Simulation summary

| compound | symmetry | case | theory | remark | result |
|---|---|---|---|---|---|
| AlN | #186 | ordered alloy formed by replacing 1 out of every 4 Al atoms with B, wurtzite structure, neutral Al3BN4 cell of symmetry P3m1, B fills whole (0001) planes, in tension along [0001], other stresses relaxed | r2SCAN | on a coarse k-mesh that may miss the band edges | band gap at the r2SCAN peak stress (highest occupied to lowest unoccupied level, zero if the solute adds carriers) 2.83 eV |
| GaAs | #216 | cleavage fracture along a (110) sheet of H_i defects, 8.8 H per nm² or 2 per primitive cell of the plane, neutral cell, cut between atomic planes 2.00 Å apart, with Ga and As outermost on both sides, with H in the crystal before cleaving | r2SCAN | the guests' form in the crystal is probably only metastable; on a k-mesh that may miss the band edges | theoretical electronic gap (incl. any defect levels) 0.94 eV |
| SiC | #186 | 4H polytype, in uniaxial strain normal to (0001), lateral lattice held | r2SCAN | on a k-mesh that may miss the band edges | theoretical Eg at 0% strain in tension 2.61 eV; theoretical Eg at 1.2% strain in tension 2.53 eV; theoretical Eg at 3% strain in tension 2.41 eV; theoretical Eg at 6% strain in tension 2.22 eV; theoretical Eg at 9% strain in tension 2.07 eV; theoretical Eg at 12% strain in tension 1.99 eV |
| HfO2 | #14 | baddeleyite structure, axes a < b < c, β = 100°, in shear on (011) along [100], other stresses relaxed | r2SCAN | on a k-mesh that may miss the band edges | theoretical band-gap energy under 11.4% shear deformation 4.64 eV; theoretical band-gap energy under 11.8% shear deformation 4.64 eV |
| free-standing monolayer InSe | - | - | HSE06 | - | theoretical band gap energy 2.27 eV |
| Si | #227 | cleavage fracture along a (111) sheet of Li_i defects, 1.95 Li per nm² or 1 per 4 primitive cells of the plane, neutral cell, cut between atomic planes 2.36 Å apart | r2SCAN | on a k-mesh that may miss the band edges | theoretical bandgap at a rigid opening displacement of 2.2 Å 0.00 eV |
| SiO2 | #152 | α-quartz structure, in uniaxial strain normal to (0001), lateral lattice held | r2SCAN | on a k-mesh that may miss the band edges; past the peak, where the crystal may have given way | theoretical Eg at 43.5% strain in tension 1.29 eV |
| WSe2 | #194 | (0001) cleavage, 2H polytype, cut between atomic planes 3.25 Å apart, with Se outermost on both sides | r2SCAN+rVV10 | on a k-mesh that may miss the band edges | theoretical bandgap at a rigid opening displacement of 0.15 Å 1.15 eV; theoretical bandgap at a rigid opening displacement of 0.3 Å 1.16 eV; theoretical bandgap at a rigid opening displacement of 0.45 Å 1.18 eV; theoretical bandgap at a rigid opening displacement of 0.6 Å 1.19 eV; theoretical bandgap at a rigid opening displacement of 0.7 Å 1.19 eV; theoretical bandgap at a rigid opening displacement of 0.8 Å 1.20 eV |
| Σ11 (113)[1-10] symmetric tilt grain boundary in diamond-cubic Ge | - | - | r2SCAN | from thin grains and few k-points, so it can be tenths of an eV off | theoretical energy gap 0.46 eV |
| the Σ51 (117)[1-10] symmetric tilt grain boundary in rock-salt MgO | - | - | HSE06 | from thin grains and few k-points, so it can be tenths of an eV off; the two grains' band edges are offset, which narrows the gap | theoretical energy gap 4.89 eV; energy of the highest occupied state relative to the bulk valence-band top 0.06 eV; lowest empty level relative to the bulk CBM -1.56 eV |
| GaN | #186 | wurtzite structure, in uniaxial strain normal to (11-20), lateral lattice held | HSE06 on r2SCAN geometries | on a coarse k-mesh that may miss the band edges | energy gap Eg at the strain of maximum r2SCAN stress 1.25 eV |
| Al2O3 | #167 | corundum-type structure, in uniaxial strain normal to (0001), lateral lattice held | r2SCAN | past the first instability in r2SCAN; on a coarse k-mesh that may miss the band edges | energy gap Eg at the strain of maximum r2SCAN stress 4.04 eV |